Simulation summary

| compound | symmetry | case | theory | remark | result |
|---|---|---|---|---|---|
| fluorite-type Al2Cu | - | neutral Al-on-Cu antisite defect (AlCu), 24-atom cell, Al-rich | PET-OMat-S (machine-learned potential) | - | defect formation energy 0.53 eV |
| BaMn2Sb2 | I4/mmm | - | DFT (PBEsol) | not the ground state | heat of formation -0.24 eV/atom |
| (11-20)-oriented CaMg2Bi2 surface | P-3m1 | 4.8 Å film | DFT (PBE) | - | EA 3.27 eV |
| Ba5Si3 | P4/ncc | Ga substituting for Si (next to 1 Si), 1 in 12 | DFT (r2SCAN) | - | substitution energy 0.35 eV |